{"compound": "an N dangling bond (backed by two Ga and one Al) with Se in place of the N near the interface of Si3N4 on the polar faces of Al0.25Ga0.75N", "system": "1.1 Å into the Al0.25Ga0.75N from interface 2, the N face, (000-1), of Al0.25Ga0.75N against Si3N4", "method": "HISS", "remark": "one site in one model; one charge is only metastable; includes a wider rearrangement of the stack; the carrier is trapped on other atoms nearby; the same calculation in HSE06 missed its lab check", "energy of the 0/-1 transition level relative to the valence-band edge of Al₀.₂₅Ga₀.₇₅N [eV]": 5.00}
{"compound": "Al_Si near the SiO₂/Al₀.₂₅Ga₀.₇₅N polar-face interfaces", "system": "1.7 Å into the a-SiO₂ layer from interface 1 with the (0001) metal face of Al₀.₂₅Ga₀.₇₅N, bonded to 4 O", "method": "HISS", "remark": "one site in one model; involves a charge at which the stack's own anions bond to each other; the same calculation in HSE06 missed its lab check", "energy of the +1/0 transition level relative to the valence-band edge of Al₀.₂₅Ga₀.₇₅N [eV]": 1.06}